DFT results

r²SCAN gives FeSi7H6 [P-43m] a V/N of 11.8 Å^3/atom.
HSE gives HfV10O27 [P1] a V/N of 20.2 Å^3/atom.
r²SCAN predicts that GaAl12 [R-3] has a V/N of 16.0 Å^3/atom.
r²SCAN+rVV10 predicts that SrSnN2 [R-3m] has a V/N of 14.3 Å^3/atom.